Computed values

Compound	Symmetry	System	Functional	Electronic density of states near the Fermi level (within about 0.2 eV) [states/eV per atom]	Spin polarization around the Fermi energy [%]	Largest single-site spin moment (m$_{max}$) [Bohr magnetons]
monoclinic Co$_3$Pd	C2/m	under biaxial strain of +1.5% in the (001) plane, other dimensions fixed	optB88-vdW	1.015	-73.35	1.722
tetragonal La$_2$VCrO$_6$	P4/mmm	-	TPSS	0.289	71.99	2.644